First-principles data

Within DFT-r2SCAN, a Cr_Al center in L12 Al3Sc (remark: not checked against measurements) is found to have a P_min, lowest principal value of the elastic dipole tensor P_ij (P > 0 for expansion) of 1.3 eV, an intermediate principal elastic dipole component (sign convention: positive = expansive) of 1.3 eV and a highest principal component of the elastic dipole tensor, P_max (positive for expansion of the host) of 1.6 eV. The (Al_Ga–V_Ga) defect complex in α-GaN (in the lowest form on its migration path) was studied in DFT-PBEsol (remark: a rival form or path lies close; not checked against measurements), where its minimum principal component of the elastic dipole tensor, charge state -3, Fermi level at the valence band maximum (positive for expansion) equals 0.3 eV, its P_2 (principal elastic dipole components ordered P_1 ≤ P_2 ≤ P_3, positive = expansive), q = -3, E_F = E_VBM equals 0.5 eV and its highest elastic dipole principal value for the defect with charge -3, Fermi level at the top of the valence band (expansion positive) equals 6.8 eV. Within DD-r²SCAN, a Ru_Zr center in monoclinic ZrO2 (in its lowest form at each charge) (remark: the supercell may bias an open shell's anisotropy; not checked against measurements) is found to have a minimum principal component of the elastic dipole tensor, charge state +1, Fermi level at the valence band maximum (positive for expansion) of -14.2 eV, a P_2 (principal elastic dipole components ordered P_1 ≤ P_2 ≤ P_3, positive = expansive), q = +1, E_F = E_VBM of -3.4 eV and a highest elastic dipole principal value for the defect with charge +1, Fermi level at the top of the valence band (expansion positive) of 3.5 eV. The (As_Si–Cl_i) defect complex in diamond cubic Si [Fd-3m, cubic] (in its lowest form at each charge) was studied in DFT-r2SCAN (remark: the pair may not be bound), where its minimum principal component of the elastic dipole tensor, charge state +2, Fermi level at the valence band maximum (positive for expansion) equals 6.5 eV, its P_2 (principal elastic dipole components ordered P_1 ≤ P_2 ≤ P_3, positive = expansive), q = +2, E_F = E_VBM equals 8.2 eV and its highest elastic dipole principal value for the defect with charge +2, Fermi level at the top of the valence band (expansion positive) equals 28.4 eV.